Computed values

Crystal & Symmetry & System & Theory & Remark & Result \\
\hline
Li2Pb2Se3 & C2/m & on the lattice of Li2Sn2Se3 & DFT-PBEsol & - & calculated band gap 0.0 eV \\
Mg$_{2}$CoAl & P6$_{3}$/mmc, #194 & - & OFR2 & - & density of states within about 0.2 eV of the Fermi level 0.764 states/eV per atom \\
BaMnSb & P4/nmm, #129 & - & MS2 & not the ground state; doubtful: it includes the strain energy of another functional's geometry & formation energy -0.5 eV per atom \\
WMo$_{2}$Ni$_{2}$ & I4mm, #107 & under uniaxial strain of -1.6% in the [001] direction & PET-MAD-S 1.6 (machine-learned potential) & - & energy relative to the unstrained cell 3.985 meV/atom; uniaxial stress, positive in tension -5.899 GPa \\
LaLiIn5 & P4/mmm & - & DFT-HSE06 & - & calculated band gap 0.0 eV \\
PbHfSiO$_{5}$ & C2/c, #15 & (100) plane strained biaxially by -1.5% & DFT-PBEsol & - & volume 13 Å³ per atom \\
CaSe2O5 & C2/c & - & DFT-r2SCAN & doubtful & electron effective mass 1.77 electron masses \\
Mg$_{3}$La$_{4}$Ge & P4/mmm, #123 & (110) biaxial strain, ε$_{∥}$ = +1.5%, ε$_{⊥}$ = 0 & DFT-HSE06 & - & density of states within about 0.2 eV of the Fermi level 0.670 states/eV per atom \\
Ti4PbSiN2 & P2/m & - & DFT-HSE06 & - & bulk modulus 167 GPa \\
AsS2 & P-3m1 & - & r2SCAN+D3(BJ) & - & bulk modulus 43 GPa \\
Hf$_{2}$SnS$_{5}$Te & P3m1, #156 & (0001) plane strained biaxially by +3% & r2SCAN+D3(BJ) & - & volume 25 Å³ per atom \\
RbNiO$_{6}$I & P312, #149 & fixed KNiO$_{6}$I cell & LC-ωPBE & - & calculated band gap 8.5 eV \\
Eu$_{4}$GeSTe$_{4}$ & I4mm, #107 & - & DFT-PBEsol & - & formation energy -1.4 eV per atom \\
MnGe$_{2}$O$_{5}$ & P$\bar{1}$, #2 & fixed HgGe$_{2}$O$_{5}$ cell & vdW-DF2 & - & largest spin moment on one atom 4.611 μB \\
Ag2CdPbS3Te & Cm & - & PET-OMat-S (machine-learned potential) & - & bulk modulus 43 GPa \\
C$_{14}$H$_{20}$AuF$_{12}$N$_{2}$O$_{2}$ & P2/c, #13 & - & r2SCAN+D4 & - & volume 10 Å³ per atom \\